compound  space group  expt.  method  result
Ba$_3$Co$_2$Sn$_7$  Cmmm, orthorhombic  -  DFT (r2SCAN)  ΔE$_f$ -0.35 eV atom⁻¹
Y$_2$Ni$_3$IrAs$_4$  P$\bar{4}$m2, tetragonal  -  DFT (r2SCAN)  D(E$_F$) with spin-orbit interaction 0.44 per eV per atom
Gd$_3$UO$_4$Br$_4$  Amm2, orthorhombic  -  r²SCAN+rVV10  net magnetic moment μ 0.00 μB per atom
In$_7$GaO$_{12}$  C2/c, monoclinic  -  DFT (r2SCAN)  density of states effective mass for electrons 0.21 m_0; N$_C$ (300 K) 2.4e+18 cm^-3; E$_{CB2}$ − E$_{CB1}$ 3.97 eV; m$_h$ 5.5 m_0; m*$_{DOS}$,h 10 m_0; N$_v$ at 300 K 8.2e+20 cm^-3
NaSr$_2$InBr$_6$  R3, rhombohedral  -  hybrid DFT (HSE06)  computed E$_g$^dir 4.10 eV; bandgap calculated with spin–orbit coupling (SOC) 4.06 eV
Ti$_2$Mn$_2$RhIrGa$_2$  P$\bar{4}$m2, tetragonal  -  DFT (r2SCAN)  EFG V$_{zz}$ (Ti) 1.15 ×10²¹ V/m²; Ti quadrupolar asymmetry parameter η$_Q$ 0.07; magnitude of the Ti quadrupole coupling constant 6.88 MHz; highest ν$_{NQR}$(Ti) 1.47 MHz; EFG V$_{zz}$ (Rh) 0.51 ×10²¹ V/m²; Rh quadrupolar asymmetry parameter η$_Q$ 0.00
BaCaCuGeSi$_2$  Fmmm, orthorhombic  -  DFT (r2SCAN)  imaginary dielectric function ε$_2$ (interband only) at 0.5 eV 8.5; imaginary dielectric function ε$_2$ (interband only) at 0.75 eV 8.5; imaginary dielectric function ε$_2$ (interband only) at 1 eV 16; imaginary dielectric function ε$_2$ (interband only) at 1.25 eV 13; imaginary dielectric function ε$_2$ (interband only) at 1.5 eV 13; imaginary dielectric function ε$_2$ (interband only) at 2 eV 14
Sc$_3$Co  Pnma, orthorhombic  -  DFT (r2SCAN)  volume 20.4 Å³/atom
Mg2CrTaN4  P2/m  -  r²SCAN shifted to the HSE06 gap  computed absorption threshold measured from the band-gap energy 0.06 eV; direct absorption onset at α = 10 μm⁻¹ 2.60 eV; absorption coefficient at 589 nm from direct transitions 4.2 per μm; limiting efficiency of a 0.5-micrometre-thick solar cell based on the direct absorption spectrum 27.1 %
Ba$_2$NdMoO$_6$  P$\bar{1}$, triclinic  -  r²SCAN+U  mean net atomic charge of Ba from Bader analysis 1.58 e; mean net atomic charge of Nd from Bader analysis 2.15 e; mean net atomic charge of Mo from Bader analysis 2.67 e; mean net atomic charge of O from Bader analysis -1.33 e
EuMnI4  P2/m  -  r²SCAN+U+rVV10  mean net atomic charge of Eu from Bader analysis 1.46 e; mean net atomic charge of Mn from Bader analysis 1.22 e; mean net atomic charge of I from Bader analysis -0.67 e
Cu3SbTe4  I-42m  -  r²SCAN+rVV10  ⟨V$_{Bader}$⟩(Cu) 16.7 Å3; ⟨V$_{Bader}$⟩(Sb) 29.6 Å3; ⟨V$_{Bader}$⟩(Te) 34.9 Å3
Zr$_2$Al$_3$C$_4$  P6$_3$/mmc, hexagonal  Zr2Al3C4 (P63mc): bulk modulus 195 GPa (ceramic)  DFT (r2SCAN)  bulk elastic modulus 201 GPa
Mg$_2$TaN$_3$  C2/c, monoclinic  -  r²SCAN shifted to the HSE06 gap  long-wavelength refractive index 2.35; ε$_∞$ 5.50; refractive index at a wavelength of 589 nm 2.46; birefringence in the long-wavelength limit 0.201; birefringence at 589 nm 0.258; ν$_d$ 15
LiAgPuS$_3$  P2$_1$/m, monoclinic  -  DFT (r2SCAN)  formation energy relative to the convex hull 21 meV/atom; cohesive energy 4.07 eV atom⁻¹; crystal density 5.95 g/cm³; heat of formation with spin-orbit effects included -1.306 eV atom⁻¹
CuMg6MnO8  P4/mmm  -  r²SCAN+U  shear modulus 100 GPa; Young modulus 251 GPa; Poisson coefficient 0.25; crystal density 4.28 g/cm³; hydrostatic bulk modulus 170 GPa; A$_U$ 0.51